Calculated properties

ZnMnTi₂O₆ (R3) (start: r²SCAN) was studied in spin-polarised G0W0 from r²SCAN (with r²SCAN+U's spin-orbit coupling added), where its r2SCAN+G0W0 band gap with SOC equals 3.28 eV, its conduction band edge spin splitting (r2SCAN+G0W0 with SOC) equals 0.00 eV and its energy of the lowest unoccupied d level above the conduction band minimum (G0W0 on r2SCAN, with SOC) equals 0.00 eV.
Within spin-polarised G0W0 from r²SCAN (with r²SCAN+U's spin-orbit coupling added), cubic magnesium nickel oxide Mg<sub>3</sub>NiO<sub>4</sub> (Pm-3m, No. 221) (start: r²SCAN) is found to have a r2SCAN+G0W0 band gap with SOC of 4.48 eV, a conduction band edge spin splitting (r2SCAN+G0W0 with SOC) of 0.00 eV and an energy of the lowest unoccupied d level above the conduction band minimum (G0W0 on r2SCAN, with SOC) of 0.00 eV.